clean monoclinic ZrO2(-111) slab, surface Zr atom (bonded to 6 O, and to 2 Br of the adsorbate; 1.3 Å below the adsorbate-free surface's top heavy atom) beside reacted Br2 (split into Br (on Zr) and Br (on O and Zr)), adsorption density 0.75 nm⁻² / r²SCAN+rVV10 (remark: other products may be lower) / shortest Zr-O bond distance: 2.11 Å / longest Zr–O bond length: 2.25 Å / shortest Zr–Br_ads bond distance: 2.85 Å / maximum Zr–Br bond distance to the adsorbate: 3.03 Å